| formula | space group | method | result |
|---|---|---|---|
| rhombohedral NaV3Br8 | R-3m | r2SCAN+U+rVV10 | Vzz(Na) 0.14 ×10²¹ V/m²; EFG asymmetry (Na) 0.01; absolute value of eQV_zz/h at the sodium nucleus 0.341 MHz; frequency of the uppermost Na NQR line 0.170 MHz; Vzz(V) -1.48 ×10²¹ V/m²; EFG asymmetry (V) 0.14 |
| Ba5SiAt4 | I4/m | r2SCAN+rVV10 | Vzz(Si) 1.92 ×10²¹ V/m²; EFG asymmetry (Si) 0.00; Vzz(At) 5.28 ×10²¹ V/m²; EFG asymmetry (At) 0.11 |
| rhombohedral SrPtZn2 | R3m | DFT-r2SCAN | Vzz(Sr) -7.56 ×10²¹ V/m²; EFG asymmetry (Sr) 0.00; absolute value of eQV_zz/h at the strontium nucleus 55.8 MHz; frequency of the uppermost Sr NQR line 9.30 MHz |
| tetragonal Sr2MnMoO6 | I4/m | r2SCAN+U | Vzz(Sr) -5.89 ×10²¹ V/m²; EFG asymmetry (Sr) 0.01; absolute value of eQV_zz/h at the strontium nucleus 43.5 MHz; frequency of the uppermost Sr NQR line 7.25 MHz; Vzz(Mn) -1.67 ×10²¹ V/m²; EFG asymmetry (Mn) 0.95 |
| rhombohedral Pd4InGa3 | R3 | DFT-r2SCAN | Vzz(In) -8.82 ×10²¹ V/m²; EFG asymmetry (In) 0.00; absolute value of eQV_zz/h at the indium nucleus 165 MHz; frequency of the uppermost In NQR line 27.4 MHz; Vzz(Ga) -6.40 ×10²¹ V/m²; EFG asymmetry (Ga) 0.16 |
| V2WO6 | P42/mnm | r2SCAN+U | Vzz(V) -6.86 ×10²¹ V/m²; EFG asymmetry (V) 0.20; absolute value of eQV_zz/h at the vanadium nucleus 8.62 MHz; frequency of the uppermost V NQR line 1.84 MHz; Vzz(W) -9.30 ×10²¹ V/m²; EFG asymmetry (W) 0.83 |
| rhombohedral Sc4CoIr2Zn | R-3m | DFT-r2SCAN | Vzz(Co) 0.50 ×10²¹ V/m²; EFG asymmetry (Co) 0.00; absolute value of eQV_zz/h at the cobalt nucleus 5.06 MHz; frequency of the uppermost Co NQR line 1.08 MHz; Vzz(Zn) -0.55 ×10²¹ V/m²; EFG asymmetry (Zn) 0.00 |
| orthorhombic LiCa4Ag3 | Pmm2 | DFT-r2SCAN | Vzz(Li) 0.07 ×10²¹ V/m²; EFG asymmetry (Li) 0.95; absolute value of eQV_zz/h at the lithium nucleus 0.067 MHz; frequency of the uppermost Li NQR line 0.038 MHz |